First-principles data

With optB86b-vdW on r²SCAN geometries, we obtain for the Zn_Ru defect in ruthenium monosilicide (#221) (remark: not checked against measurements) a Zn impurity formation energy, referenced to bulk Zn and bulk Ru of 3.19 eV.

With r²SCAN, we obtain for the Sc_Si defect in titanium monosilicide (#62) (remark: not checked against measurements) a Sc impurity formation energy, referenced to bulk Sc and bulk Si of 3.55 eV.

Calculations on the bound B–vacancy pair, with the vacancy on the Al site, in purple plague (#225) (B coordinated by 7 Al and 1 Au, one Au displaced from its site onto the Al sublattice, vacancy formation energy included, B from B2H6 with H2 as by-product, removed Al referenced to elemental Al) with RPBE on rescaled r²SCAN geometries (remark: not checked against measurements) yield a solution energy without ZPE correction of 2.33 eV and a ΔE_sol (with r2SCAN ZPE correction) of 1.97 eV.

With HSE06 on r²SCAN geometries, we obtain for tin interstitial in amorphous SiBCN with 8% hydrogen (charge +2, Fermi level at the gap centre, ⟨lowest-energy site⟩ averaged over the simulation cells) (remark: not checked against measurements; the glass is a bond-switching model; the guest binds to a flaw of the glass in some cells; the glass settled further in some cells) a solution energy relative to a free Sn atom of -1.59 eV.

With r²SCAN+rVV10 on rescaled r²SCAN geometries, we obtain for the bound I–vacancy pair, with the vacancy on the Al site, in trinickel aluminide (#221) (I coordination: 12 Ni, incl. E_f(V_Al) vs. elemental Al, I source: HI, H2 released) (remark: not checked against measurements; run without spin, though r2SCAN would give the crystal moments) a solution energy without ZPE correction of 3.66 eV and a ΔE_sol (with r2SCAN ZPE correction) of 3.68 eV.

Calculations on the bound Br–vacancy pair, with the vacancy on the Ni site, in trinickel silicide (#221) (Br coordinated by 11 Ni and 1 Si, one Si displaced from its site onto the Ni sublattice, vacancy formation energy included, Br from HBr with H2 as by-product, removed Ni referenced to elemental Ni) with r²SCAN (remark: not checked against measurements) yield a solution energy without ZPE correction of 5.34 eV and a solution energy E_sol including zero-point energy of 5.34 eV.

With r²SCAN, we obtain for Ca on Si's site in Ti3SiC2 (P63/mmc) (remark: not checked against measurements) a Ca impurity formation energy, referenced to bulk Ca and bulk Si of 2.81 eV.

With r²SCAN, we obtain for Hf on Si's site in TaSi2 (P6222) (remark: not checked against measurements) a Hf impurity formation energy, referenced to bulk Hf and bulk Si of 1.78 eV.